First-principles data

Compound  Symmetry  Case  Method  Remark  Result
the gas-phase reaction NbPhCl4 → NbCl4 + Ph  -  -  PBE0-D3(BJ)  -  initial-state Nb-C bond length for the ligand that is lost 2.110 Å; sum of Wiberg-Mayer bond orders to the leaving ligand 0.91; relaxed stretching force constant of the bond being broken 188 N/m; QTAIM charge of the leaving ligand in the reactant -0.27 e; D_e (frozen fragment geometries) 297 kJ mol⁻¹
5-layer stack of BN in Ab Ca Bc Ab Ba stacking  -  anion positions in capital letters, lowest atomic plane first  rev-vdW-DF2 with spin-orbit coupling  not checked against measurements  mean electrostatic potential at the atomic positions in layer 2 referenced to that in layer 1 (bottom layer counted first) -108.1 mV; mean electrostatic potential at the atomic positions in layer 3 referenced to that in layer 2 (bottom layer counted first) -140.2 mV; mean electrostatic potential at the atomic positions in layer 4 referenced to that in layer 3 (bottom layer counted first) -139.8 mV; mean electrostatic potential at the atomic positions in layer 5 referenced to that in layer 4 (bottom layer counted first) -30.8 mV
interstitial O in a stack of monoclinic ZrO2(010) between TiN(001) electrodes with 5.5 extra O per nm²  -  at interface 1, 2.5 Å away from the last atomic plane of the electrode, 9.2×10¹³ cm⁻²  GGA-PBEsol  one site in one model; only its sign was checked against measurements  ΔΦ_B,n (> 0 when the effective work function increases) 0.17 eV
180° DW on (11-20) in wurtzite-type Al0.667Mg0.167Ti0.167N  -  a-plane (armchair) inversion domain boundary, one random occupation of 240 lattice sites  LDA on r2SCAN+rVV10 geometries  not checked against measurements  domain wall energy density 251 mJ/m²; mean E_b for domain wall motion by one step, wall kept flat 153 mJ/m²
C  Fd-3m  S on C's site, charge +2, no free-carrier scattering, 1e20 defects/cm³  r2SCAN + T-matrix and Boltzmann transport  this method missed its lab check on dopants that give free carriers  phonon thermal conductivity at 300 K with the defect's mass mismatch but unchanged force constants 944 W/m·K; κ_lat at 300 K with the defect modeled as a pure force-constant perturbation 1610 W/m·K
N on O's site in amorphous InGaZnO4 (cooled at 270 K/ps)  -  at an O site originally bonded to Zn at 1.93 Å, In at 2.06 Å, In at 2.13 Å  HISS  a learned potential made the glass; not checked against measurements, and a related check on crystals missed; a single hole may be bound too weakly; one site in one model; includes a lasting rearrangement of the glass  effective correlation energy U_eff 1.43 eV
bare Cu(111)  -  reaction HfCp(NMe2)3 → C11H22HfN3* + H* (by C-H scission; HfCp(NMe2)3 = (cyclopentadienyl)tris(dimethylamido)hafnium) at a full inhibitor layer of CF3COOH (bound by CF3COOH → C2O2F3* + ½ H2; 6.1 per nm²), 1.48 nm² cell, gas at 10 Pa  transition-state theory on rev-vdW-DF2//r2SCAN+rVV10  not checked against measurements; a higher saddle may lie on the way; a surface atom is drawn up, over an unknown barrier; an unconfirmed saddle; assumes that the H is carried off; the adsorbed precursor is ionized, so this holds only at about one per cell; the inhibitors move aside, over an unknown barrier; with estimated vibrations  log10 of the net turnover frequency in s⁻¹ at 150 °C, neglecting competing reactions -22.1; log10 of the net turnover frequency in s⁻¹ at 250 °C, neglecting competing reactions -18.4; log10 of the net turnover frequency in s⁻¹ at 350 °C, neglecting competing reactions -15.8
pristine InP (110) facet  -  surface In atom (bonded to 3 P, and to Br of the adsorbate; 0.2 Å below the adsorbate-free surface's top heavy atom) beside reacted HBr (split into Br (on In) and H (on P)), adsorbate coverage of 0.68 per nm²  PBEsol ΔSCF on r2SCAN+rVV10 geometries  its lab check passed, but had no case like this; its calibration, in a metal, may not carry over; other products may be lower  In 3d5/2 BE (vs. E_vac of the adsorbate-free surface, one-point calibration to experiment) 448.84 eV